Calculated properties

At the LDA level, ZnP2 in P-3m1 (remark: without LO-TO splitting) shows a maximum zone-center phonon frequency (no LO-TO splitting) of 372 cm⁻¹.
At the r2SCAN level, monoclinic Ti3PbBaO8 in Cm shows an E_f of -3.03 eV/atom.
According to GAM, yavapaiite-type HfBaP2O8 (+1.5% [001] uniaxial strain) has a mean clamped-ion dielectric constant of 2.928 and a direction-averaged n(0) of 1.711.
According to HSE06, Hf2RuTiO8 in Cmmm has a density ρ of 7.677 g/cm^3, an average distance from each atom to its closest neighbor of 1.974 Å, an a-axis length of 6.577 Å, a unit-cell edge length b of 6.656 Å, a unit-cell edge length c of 6.264 Å and a mean Ru-site bond distance (CN = 6) of 2.004 Å.
According to PBEsol, cubic antiperovskite Mg3NSb (biaxial ε_∥ = -0.8%, (001) plane) has a cell volume per atom of 16.2 A^3/atom.
At the r2SCAN level, tetragonal Fe2Ba2OS2F2 in I4/mmm (remark: without LO-TO splitting) shows a maximum zone-center phonon frequency (no LO-TO splitting) of 443 cm⁻¹.
According to HSEsol, orthorhombic PbSnAg6Ba2 in Amm2 has an electronic density of states near the Fermi level (within about 0.4 eV) of 0.321 states/eV per atom.
At the HSE06 level, orthorhombic ScGdO3 shows a lowest q = 0 optical phonon frequency ν_opt (minus sign if imaginary) of 84.71 cm⁻¹.
According to HSE06, tetragonal FeCaO4 in I-4 (constrained to the CaRuO4 lattice) has a magnetization M of 0.00 Bohr magnetons per atom.
According to MACE-MPA-0 (machine-learned potential), Au5Se in P-62m has a lowest q = 0 optical phonon frequency ν_opt (minus sign if imaginary) of -70.36 cm⁻¹.
At the r2SCAN level, BaNi2Si in Pmmn shows an electronic density of states near the Fermi level (within about 0.2 eV) of 0.443 states/eV per atom.
At the HSE06+D3(BJ) level, Si3GeS4Se4 in Imm2 shows a conduction-band effective mass of 0.33 mₑ.
At the MACE-MPA-0 (machine-learned potential) level, monoclinic AlCuY in C2/m shows a cell volume per atom of 19.5 A^3/atom.
At the EAM (force field) level, orthorhombic Mo5Al in Cmmm (remark: without LO-TO splitting) shows a maximum zone-center phonon frequency (no LO-TO splitting) of 301 cm⁻¹.
According to HSE06, tetragonal TaAlBa2O6 in P4/mmm (remark: doubtful: it includes the strain energy of another functional's geometry) has an E_f of -3.10 eV/atom.
At the PBEsol level, Sc3Al2N5 in R-3m shows a cell volume per atom of 10.0 A^3/atom.
At the HSEsol+SOC level, hexagonal VTiB4 in P6/mmm shows a calculated electronic band gap of 0.00 eV.
According to LDA, monoclinic AlGa2PAs2 in Cm has a hole effective mass (harmonic mean over directions) of 0.194 mₑ.
According to PET-OMat-S (machine-learned potential), orthorhombic VTa2Si6 in C222 (remark: without LO-TO splitting) has a maximum zone-center phonon frequency (no LO-TO splitting) of 420 cm⁻¹.
According to MACE-MPA-0 (machine-learned potential), tetragonal AgLaSi in I41md has an elastic modulus C44 of 29.74 GPa, a ν (Hill average) of 0.288, a polycrystalline P-wave velocity of 4.032 km/s, a transverse wave speed c_T in a polycrystalline solid of 2.200 km/s and a Debye temperature (elastic) of 252.7 K.
At the PBEsol level, monoclinic CdNaKO2 in C2/m (remark: doubtful) shows an ε(0) of 10.3.
At the r2SCAN level, Cs2PdSe2 in Immm shows a lowest q = 0 optical phonon frequency ν_opt (minus sign if imaginary) of 41.91 cm⁻¹, a mean κ_lat (T = 300 K) of 2.121 W/mK and an average κ_L at 300 K (isotopically pure) of 2.136 W/mK.
According to HSE06, Mg3ZnO4 in Cmmm (at 2 GPa) has a calculated smallest direct gap of 5.434 eV.
According to vdW-DF2, orthorhombic Mo2Nb in Fmmm has a lowest q = 0 optical phonon frequency ν_opt (minus sign if imaginary) of 135.2 cm⁻¹.
At the PET-OMat-S (machine-learned potential) level, Rh2CuAl2 in P3m1 shows a cell volume per atom of 15.2 A^3/atom.
According to PBEsol, orthorhombic LaMgNO in Pmc21 has a cell volume per atom of 16.1 A^3/atom.
At the PBEsol level, cubic HgBa in Pm-3m shows a calculated electronic band gap of 0.00 eV. In experiments on it, the band gap is 0 eV (CsCl type, a metal, no gap).
According to revTPSS, monoclinic InKCs2BrCl3 in Pm (remark: doubtful: it includes the strain energy of another functional's geometry) has an E_f of -1.65 eV/atom.
At the vdW-DF2 level, orthorhombic Zn3Pt3Mg2 in Amm2 (remark: doubtful: this method may have relaxed the cell to another structure than the given one) shows an electronic density of states near the Fermi level (within about 0.2 eV) of 0.274 states/eV per atom.
At the PBEsol level, ScSeF in P63/mmc shows a conduction-band effective mass of 0.32 mₑ.
According to PBEsol, MgZr3N in Pmmm (-3.6% biaxial strain in the (100) plane) has a lowest q = 0 optical phonon frequency ν_opt (minus sign if imaginary) of 145.4 cm⁻¹.
According to PET-OMAD-S (machine-learned potential), rhombohedral ordered In0.25Al0.75As0.5Sb0.5 in R3m (at 3 GPa) has a cell volume per atom of 26.0 A^3/atom.